Computed values

At the r²SCAN level, SrHg$_{2}$Ge$_{2}$ (I4/mmm, No. 139) shows a volume per atom of 25 Å³ per atom.
At the r²SCAN+rVV10 level, BaSrPb (Pnma, No. 62) shows a volume per atom of 41 Å³ per atom.
According to r²SCAN+U, MgMoF$_{6}$ (R-3, No. 148) has a volume per atom of 13 Å³ per atom.
At the r²SCAN level, CsVTeO$_{6}$ (Ima2, No. 46) shows a volume per atom of 14 Å³ per atom.
At the r²SCAN level, MoPtAl (F-43m, No. 216) shows a volume per atom of 18 Å³ per atom.
According to r²SCAN+rVV10, La3AsBr3 (Pm-3m) has a volume per atom of 32 Å³ per atom.
According to r²SCAN, Ba$_{7}$NiAl$_{6}$Si$_{7}$ (P-6m2, No. 187) has a volume per atom of 27 Å³ per atom.
According to r²SCAN+rVV10, BaCuP (P6$_{3}$/mmc, No. 194) has a volume per atom of 23 Å³ per atom.